DFT results

According to PBE+D3, cubic gallium(III) phosphide (under 2 GPa pressure) (remark: doubtful) has an electron effective mass of 0.32 electron masses. Experiment gives GaP (F-43m) an electron mass of 0.25 m_e (n-type, cyclotron mass, B along [100], pulsed-field cyclotron resonance). According to r2SCAN meta-GGA, titanium orthosilicate (space group Cmmm) has an electron effective mass of 0.92 electron masses. At the DFT-LDA level, InAl2P2As (space group I-4m2) (remark: doubtful) shows an electron effective mass of 0.33 electron masses. At the DFT (PBE) level, InScN2 (indium scandium nitride) (space group R3m) shows an electron effective mass of 0.20 electron masses. At the DFT (PBE) level, zinc-blende AlAs (space group F-43m) shows an electron effective mass of 0.33 electron masses. In experiments on it, the electron mass is 0.35 m_e (zincblende, X minimum). At the DFT (PBEsol) level, Sr3SnTe4 (strontium tin telluride) (space group Pm-3m) shows an electron effective mass of 0.11 electron masses. At the r2SCAN meta-GGA level, rock-salt LiCl (space group Fm-3m) shows an electron effective mass of 0.48 electron masses. At the GLLB-SC level, rock-salt cesium fluoride (space group Fm-3m) (under 6 GPa pressure) shows an electron effective mass of 0.56 electron masses. According to DFT (PBEsol), Na4H3I (space group Pm-3m) has an electron effective mass of 0.49 electron masses. According to DFT (PBEsol), wurtzite ZnO (space group P63mc) (at 7.5 GPa) has an electron effective mass of 0.14 electron masses. In the lab, ZnO (hexagonal (C6v), P63mc) at ambient pressure shows an electron mass of 0.28 m_e (single crystal). At the DFT (PBE) level, TiSi2C3 (space group I-4m2) (remark: doubtful) shows an electron effective mass of 0.31 electron masses. According to DFT (PBEsol), magnesia (space group Fm-3m) (under uniaxial strain of +0.8% in the [001] direction) has an electron effective mass of 0.34 electron masses. According to DFT (PBEsol), InAlP2 (indium aluminum phosphide) (space group P3m1) (biaxially strained by +1.6% in the (0001) plane) has an electron effective mass of 0.19 electron masses. At the rSCAN level, hexagonal sodium antimonide (biaxially strained by +2% in the (0001) plane) shows an electron effective mass of 0.10 electron masses. At the r2SCAN meta-GGA level, KAs4O6Br (space group P6/mmm) shows an electron effective mass of 0.39 electron masses. According to DFT (PBEsol), ZrPtGe (zirconium platinum germanide) (space group F-43m) has an electron effective mass of 1.11 electron masses. At the DFT (PBE) level, GaBNP (space group P3m1) (+1.2% biaxial strain in the (0001) plane) shows an electron effective mass of 0.22 electron masses. According to DFT (PBE), CaZn2As2 (space group P-3m1) has an electron effective mass of 0.18 electron masses. According to DFT (PBE), K2PdC2 (potassium palladium carbide) (space group P-3m1) (under uniaxial strain of +1% in the [0001] direction) has an electron effective mass of 0.38 electron masses. According to DFT (PBEsol), rock-salt BaS (space group Fm-3m) (-0.75% biaxial strain in the (111) plane) has an electron effective mass of 0.42 electron masses. According to DFT (PBEsol), CdZnS2 (cadmium zinc sulfide) (space group P-4m2) (under 0.5 GPa pressure) has an electron effective mass of 0.14 electron masses. At the PBE+D4 level, InGa2AlAs4 (indium gallium aluminum arsenide) (space group P-4m2) (fixed InGa2AlP4 cell) (remark: doubtful) shows an electron effective mass of 0.10 electron masses. According to AM05, GeSi3 (space group P3m1) (biaxially strained by +1.6% in the (0001) plane) has an electron effective mass of 0.28 electron masses. According to r2SCAN meta-GGA, hexagonal La2O2S (space group P-3m1) (+4.5% biaxial strain in the (0001) plane, other dimensions held) has an electron effective mass of 1.02 electron masses. According to GLLB-SC, cuprous chloride (space group F-43m) (fixed CuBr cell) has an electron effective mass of 0.32 electron masses. Experimentally, unstrained CuCl (cubic (Td), F-43m) has an electron mass of 0.4 m_e (single crystal). At the mBJ level, NaNCO (space group R3m) (-0.75% biaxial strain in the (0001) plane) shows an electron effective mass of 0.70 electron masses. According to GLLB-SC, MgGeN2 (space group R-3m) (+3% biaxial strain in the (0001) plane, other dimensions held) has an electron effective mass of 0.21 electron masses. At the PBE+D3 level, antifluorite potassium telluride (biaxially strained by +2% in the (001) plane) shows an electron effective mass of 0.30 electron masses. At the GFN1-xTB (tight binding) level, B3N2P (space group I-4m2) shows an electron effective mass of 1.35 electron masses. At the DFT-LDA level, cubic calcium fluoride shows an electron effective mass of 0.54 electron masses. According to DFT (PBEsol), α-boron suboxide (biaxially strained by -3% in the (0001) plane) has an electron effective mass of 0.33 electron masses. At the DFT-LDA level, InBPSb (space group P3m1) (remark: doubtful: the gap is so narrow that the bands may be inverted) shows an electron effective mass of 0.27 electron masses.